Computed values

We ran optB86b-vdW on In3RhGa2 [Immm] (remark: doubtful: it includes the strain energy of another functional's geometry) and found that its formation energy is -0.14 eV atom⁻¹.
When MnFe2Pt3 [P2/m] is calculated with DFT-LDA (remark: not the ground state; doubtful: it includes the strain energy of another functional's geometry), the formation energy is -0.14 eV atom⁻¹.
When TiNbWCu [Pmmm] is calculated with hybrid DFT (HSE06) (remark: doubtful: it includes the strain energy of another functional's geometry), the formation energy is 0.08 eV atom⁻¹.
We ran PET-MAD-S 1.6 (machine-learned potential) on Al6PAs2Sb3 [P3m1] and found that its formation energy is -0.40 eV atom⁻¹.
We ran DFT (r2SCAN) on Zr2RuIn [P4/mmm] and found that its formation energy is -0.49 eV atom⁻¹.
When Pd3Ga2 [I4/mmm] is calculated with SCAN+rVV10, the formation energy is -0.59 eV atom⁻¹.
We ran DFT (r2SCAN) on elpasolite Cs2KScCl6 and found that its formation energy is -2.42 eV atom⁻¹.
We ran DFT (r2SCAN) on AgSnSb [F-43m] and found that its formation energy is 0.12 eV atom⁻¹.
When Zr3NbPd2 [P4/mmm] is calculated with DFT (r2SCAN), the formation energy is -0.40 eV atom⁻¹.
We ran DFT (PBEsol) on Ta4ZnAlN2 [P-6m2] and found that its formation energy is -0.66 eV atom⁻¹.
We ran DFT (PBEsol) on NbRh [P2/m] and found that its formation energy is -0.41 eV atom⁻¹.
When AlSc3Ru2 [P4/mmm] is calculated with vdW-DF2, the formation energy is -0.67 eV atom⁻¹.
We ran DFT (PBEsol) on Mg2SnO4 (magnesium orthostannate) [Pbam] and found that its formation energy is -2.31 eV atom⁻¹.
We ran DFT (PBEsol) on Ca2CoPt3 [R-3m] (remark: not the ground state) and found that its formation energy is -0.70 eV atom⁻¹.
We ran rVV10 on Ta6Te3S [Amm2] and found that its formation energy is -0.28 eV atom⁻¹.
We ran DFT (r2SCAN) on AgGeBi [P3m1] (remark: doubtful: the cell's symmetry or starting geometry may have kept it from a lower structure) and found that its formation energy is 0.33 eV atom⁻¹.
We ran DFT (r2SCAN) on TaWSe3S [Pm] (remark: doubtful: it includes the strain energy of another functional's geometry) and found that its formation energy is -0.81 eV atom⁻¹.
When BaRa3F8 [Pm-3m] is calculated with PET-MAD-S 1.6 (machine-learned potential), the formation energy is -4.12 eV atom⁻¹.
When MgZn2Se3 [P3m1] is calculated with DFT (r2SCAN), the formation energy is -1.04 eV atom⁻¹.
We ran SG4 on Cd6Se3Te2S [P31m] and found that its formation energy is -0.46 eV atom⁻¹.
We ran TM on CaZnOTe [P63mc] and found that its formation energy is -1.60 eV atom⁻¹.
When InGa2BAs3P [Cm] is calculated with DFT (PBEsol), the formation energy is -0.08 eV atom⁻¹.
We ran PET-OMat-S (machine-learned potential) on Zr2TaC3 [P-3m1] and found that its formation energy is -0.87 eV atom⁻¹.
When CdHgZn3Te5 [Imm2] is calculated with PET-OMAD-S (machine-learned potential), the formation energy is -0.34 eV atom⁻¹.
When NbRuBi [F-43m] is calculated with PET-OMat-S+D3(BJ) (machine-learned potential), the formation energy is -0.01 eV atom⁻¹.
When Hg3Mg3S5Te [P3m1] is calculated with MACE-MPA-0 (machine-learned potential), the formation energy is -0.75 eV atom⁻¹.
We ran DFT (PBEsol) on Be2SSe [I-42d] and found that its formation energy is -0.95 eV atom⁻¹.
When ordered In0.5Ga0.5P [Cm] is calculated with r2SCAN+D4, the formation energy is -0.41 eV atom⁻¹.
When Al2TeS4 [C2/m] is calculated with rVV10, the formation energy is -0.85 eV atom⁻¹.
When Cd2HfO4 [C2/m] is calculated with DFT-LDA, the formation energy is -2.34 eV atom⁻¹.
When Mg2Hg2STe3 [Pmm2] is calculated with DFT (r2SCAN), the formation energy is -0.68 eV atom⁻¹.
We ran optB88-vdW on Zn2RhCu [P4mm] and found that its formation energy is -0.22 eV atom⁻¹.